Simulation summary

K2TaSbO6 (space group P4/mmm, No. 123), nitrogen on the oxygen site (next to 2 Ta), with 16.7% nitrogen
functional: optB88-vdW
total spin moment per cell: 1.018 μ_B
largest on-site spin moment: 0.791 μ_B

β-silicon nitride, aluminum on the silicon site, substituted fraction x = 1/12
functional: GGA-PBEsol
remark: doubtful: the moment doesn't fit the electron count, so bands are partly filled on this k-mesh
total spin moment per cell: 0.759 μ_B
largest on-site spin moment: 0.179 μ_B

monoclinic zirconium dioxide, hydrogen on the oxygen site (3-fold site), substituted fraction x = 1/16
functional: GGA-PBEsol
remark: doubtful
total spin moment per cell: 0.171 μ_B
largest on-site spin moment: 0.032 μ_B

ScInSiGeO7 (space group P1), P substituting for O (site 2 of 7), 1 in 21
functional: LDA
total spin moment per cell: 1 μ_B
largest on-site spin moment: 0.776 μ_B

barium hafnium tin oxide (Ba3Hf2SnO9) (space group P4/mmm, No. 123), rubidium on the barium site (site 2 of 2), substituted fraction x = 1/6
functional: r²SCAN
remark: doubtful: the moment doesn't fit the electron count, so bands are partly filled on this k-mesh
total spin moment per cell: 0.718 μ_B
largest on-site spin moment: 0.062 μ_B

ordered In0.5Ga1.5O3 (space group R3, No. 146), neutral indium-site vacancy, simulation box of 40 atoms
functional: GGA-PBE
total spin moment per cell: 3 μ_B
largest on-site spin moment: 0.452 μ_B

ordered KCl0.5Br0.5 (space group R-3m, No. 166), oxygen on the chlorine site, substituted fraction x = 1/7
functional: r²SCAN
total spin moment per cell: 0.997 μ_B
largest on-site spin moment: 0.746 μ_B

scandium aluminum nitride (Sc2AlN3) (space group P21/m, No. 11), zinc on the aluminum site, substituted fraction x = 1/4
functional: GGA-PBEsol
remark: doubtful
total spin moment per cell: 0.140 μ_B
largest on-site spin moment: 0.012 μ_B

ordered Ge1.5Si1.5N4 (space group Pm, No. 6), neutral silicon-site vacancy (site 2 of 3), simulation box of 42 atoms
functional: r²SCAN
total spin moment per cell: 4 μ_B
largest on-site spin moment: 0.658 μ_B

ZIS, copper on the zinc site in a sheet, in-plane biaxial strain ε = +1.2%, substitution fraction 1/4
functional: PBE+D3(BJ)
remark: doubtful: the moment doesn't fit the electron count, so bands are partly filled on this k-mesh
total spin moment per cell: 0.778 μ_B
largest on-site spin moment: 0.252 μ_B

palladium thiophosphate (space group P-3m1, No. 164), tin on the phosphorus site, substituted fraction x = 1/4
functional: LDA
remark: doubtful: the moment doesn't fit the electron count, so bands are partly filled on this k-mesh
total spin moment per cell: 0.750 μ_B
largest on-site spin moment: 0.286 μ_B

K2AgAs (space group Cmcm), Sn substituting for As, 25% Sn
functional: r²SCAN
total spin moment per cell: 1 μ_B
largest on-site spin moment: 0.257 μ_B

ordered In0.75Ga0.25Se0.75S0.25 (space group P3m1, No. 156), tin on the indium site (next to 1 In and 3 S), doped with 8.33% tin, biaxially strained by -2% in the ordered crystal's own (0001) plane
functional: PBE+D3(BJ)
remark: doubtful
total spin moment per cell: 0.111 μ_B
largest on-site spin moment: 0.018 μ_B

2H-molybdenum disulphide (space group P63/mmc, No. 194), neutral molybdenum-site vacancy, simulation box of 24 atoms
functional: vdW-DF-cx
remark: doubtful: the moment doesn't fit the electron count, so bands are partly filled on this k-mesh
total spin moment per cell: 1.859 μ_B
largest on-site spin moment: 0.255 μ_B

lanthanum yttrium oxide (space group P1, No. 1), neutral interstitial hydrogen atom, simulation box of 30 atoms
functional: r²SCAN
total spin moment per cell: 1 μ_B
largest on-site spin moment: 0.046 μ_B

ordered W0.5Mo0.5O3 (space group Amm2, No. 38), vanadium on the molybdenum site, substituted fraction x = 1/4
functional: GGA-PBE
remark: doubtful
total spin moment per cell: 0.325 μ_B
largest on-site spin moment: 0.031 μ_B